Calculated properties

We ran HSE06 on LiGaOS (Pmc21) and found that its theoretical direct band gap is 4.64 eV and its theoretical SOC-corrected band gap is 4.37 eV.
We ran HSE06 on tetragonal magnesium manganese gallium selenide (MgMnGa4Se8) (P-4, #81) and found that its theoretical direct band gap is 2.84 eV.
When trigonal RuTlTeO6 (P312, #149) is calculated with HSE06, the theoretical direct band gap is 1.38 eV.
We ran HSE06 on tetragonal HgCu2SrBa3Tl2O10 (I4mm, #107) and found that its theoretical direct band gap is 1.21 eV.